Calculated properties

| compound | system | functional | remark | result |
|---|---|---|---|---|
| aqueous reaction of water with the SiGe model cluster GeH2(SiH3)-OH that breaks the Ge–O bond | 3 further explicit waters, in pure water, associative path | ωB97M-V/C-PCM//B3LYP-D4 | this method missed its lab check | ΔGRC relative to isolated reactants (T = 25 °C) 15.7 kJ/mol; free energy ΔG of the reaction intermediate referenced to infinitely separated reactants (adduct, 25 °C) 107.6 kJ/mol; ΔG(separated reactants → product complex) at 25 °C 15.0 kJ/mol |
| the aqueous cleavage of the Si-H bond of SiF3-H by HF with H3O⁺ | 3 further explicit waters, etchant at 1 mol/L, its parts already together, associative path | DLPNO-CCSD(T)/CBS//B3LYP-D4 plus ωB97M-V/SMD solvation | this method missed its lab check | ΔGRC relative to isolated reactants (T = 25 °C) 31.1 kJ/mol; Gibbs energy of the first transition state relative to the separated reactants (Si-F forms, Si-O forms and H transfer, 25 °C) 72.7 kJ/mol; free energy ΔG of the reaction intermediate referenced to infinitely separated reactants (adduct, 25 °C) 57.8 kJ/mol; Gibbs free energy of TS2 (Si–H bond cleavage with H transfer) relative to the separated reactants at 25 °C 81.9 kJ/mol; ΔG(separated reactants → product complex) at 25 °C -57.0 kJ/mol |
| Si–H bond cleavage in the silicon cluster model SiH(SiH3)(OH)-H by HF2⁻ in aqueous solution | 3 further explicit waters, etchant at 1 mol/L, associative path | ωB97M-V/C-PCM//B3LYP-D4 | this method missed its lab check | ΔGRC relative to isolated reactants (T = 25 °C) 21.6 kJ/mol; Gibbs free energy change at 25 °C from the separated reactants to transition state 1 (Si-F bond-forming step) 57.8 kJ/mol; free energy ΔG of the reaction intermediate referenced to infinitely separated reactants (adduct, 25 °C) 30.6 kJ/mol; Gibbs free energy of TS2 (Si–H bond cleavage with H transfer) relative to the separated reactants at 25 °C 50.0 kJ/mol; ΔG(separated reactants → product complex) at 25 °C -83.3 kJ/mol |
| aqueous Ti–O cleavage reaction between NH2OH (reacting at its O site) and Ti(OH)3-OTi(OH)3 (a molecular model of TiO2) | 3 further explicit waters, etchant at 1 mol/L, a path on which the metal first binds the new group | ωB97M-V/SMD//B3LYP-D4 | this method missed its lab check; includes the metal's uptake of water; the metal may hold too few waters; forms with a further bridge, which can be much lower, were left out | ΔGRC relative to isolated reactants (T = 25 °C) 8.1 kJ/mol; ΔG at 25 °C from the separated reactants to the first transition state (Ti–O bond formation with hydrogen transfer) 12.2 kJ/mol; free energy at 25 °C of the intermediate with the bond unbroken and a new non-aqua ligand on the metal centre, relative to the isolated reactants -14.6 kJ/mol; Gibbs free energy of TS2 (Ti–O bond cleavage) relative to the separated reactants at 25 °C 26.1 kJ/mol; ΔG(separated reactants → product complex) at 25 °C 10.8 kJ/mol |
| aqueous Si-N bond scission in Si(NHSiH3)2(OH)-NHSiH3 (a cluster representing silicon nitride) by H3PO4 in the presence of H3O⁺ | 3 further explicit waters, etchant at 1 mol/L, its parts already together, associative path | ωB97M-V/C-PCM//B3LYP-D4 | this method missed its lab check | ΔGRC relative to isolated reactants (T = 25 °C) 28.2 kJ/mol; Gibbs free energy change at 25 °C from the separated reactants to transition state 1 (Si-O bond-forming step) 59.6 kJ/mol; G_rel of the 1st intermediate (adduct, T = 25 °C, referenced to separated reactants) 29.6 kJ/mol; free energy of intermediate 2 (an adduct) with respect to the isolated reactants at 25 °C 1.3 kJ/mol; relative free energy of the second transition structure (H transfer) at 25 °C, with the sum of the isolated reactants set to zero 13.1 kJ/mol; relative Gibbs energy of intermediate 3 (adduct, 25 °C, separated reactants = 0) 4.5 kJ/mol |
| wet-etch step in which OH⁻, with N(CH3)4⁺ present, breaks the Si-Si bond of SiH2-Si on an edge of a ten-atom silicon cluster terminated by H (cluster model of the (100) Si face), in aqueous solution | 3 further explicit waters, etchant at 1 mol/L, its parts already together, associative path | PBE0-D3(BJ)/SMD//B3LYP-D4 | this method missed its lab check | ΔGRC relative to isolated reactants (T = 25 °C) 22.5 kJ/mol; Gibbs free energy change at 25 °C from the separated reactants to transition state 1 (Si-O bond-forming step) 45.0 kJ/mol; G_rel of the 1st intermediate (adduct, T = 25 °C, referenced to separated reactants) 14.2 kJ/mol; Gibbs free energy of the second intermediate (bond cleaved, new group on the central atom) relative to the separated reactants at 25 °C 12.3 kJ/mol; Gibbs energy ΔG of transition state 3 (hydrogen transfer step) with respect to infinitely separated reactants at 25 °C 25.4 kJ/mol; ΔG(separated reactants → product complex) at 25 °C -36.9 kJ/mol |
| the aqueous oxidation of the Al-P bond of AlCl2(H2O)-PH2 (a cluster model of AlP) by H2O2 | 3 further explicit waters, etchant at 1 mol/L, multistep oxidation | DLPNO-CCSD(T)/CBS//B3LYP-D4 plus ωB97M-V/SMD solvation | this method missed its lab check; includes the metal's uptake of water; the metal may hold too few waters | ΔGRC relative to isolated reactants (T = 25 °C) 5.6 kJ/mol; ΔG‡(TS1) vs. separated reactants, 3 H transfers, 25 °C 44.0 kJ/mol; Gibbs energy of I1 relative to the free reactants, with the bond whole and no new non-water group on the metal, at 25 °C -51.6 kJ/mol; ΔG‡(TS2) with respect to the separated reactants for Al–O bond formation at 25 °C -29.0 kJ/mol; ΔG of the second intermediate vs. separated reactants (bond intact, new ligand other than H2O on the metal, 25 °C) -41.0 kJ/mol; ΔG(TS3, 2 H transfers) vs. separated reactants at 25 °C -8.8 kJ/mol |
| aqueous oxidation of the Si-Si bond of SiF3-SiH2PH2 (a cluster model of phosphorus-doped silicon) by H2O2 | 3 further explicit waters, etchant at 1 mol/L, multistep oxidation | ωB97M-V/SMD//B3LYP-D4 | this method missed its lab check | ΔGRC relative to isolated reactants (T = 25 °C) 23.5 kJ/mol; Gibbs free energy change at 25 °C from the separated reactants to transition state 1 (Si-O bond-forming step) 37.3 kJ/mol; G_rel of the 1st intermediate (adduct, T = 25 °C, referenced to separated reactants) 33.9 kJ/mol; free energy of intermediate 2 (an adduct) with respect to the isolated reactants at 25 °C 36.7 kJ/mol; ΔG_TS3 (relative to separated reactants, Si-O formation, Si-Si cleavage, O-O cleavage, H transfer, T = 25 °C) 60.4 kJ/mol; ΔG(separated reactants → product complex) at 25 °C -519.9 kJ/mol |